[PBEsol] zincblende indium arsenide, substitutional vanadium on the In site, uncharged, 2 unpaired e⁻ (remark: the host's gap nearly or wholly closes in this functional): radial force constant k_r between V and each of its 4 nearest As neighbours = 5.9 eV/Å²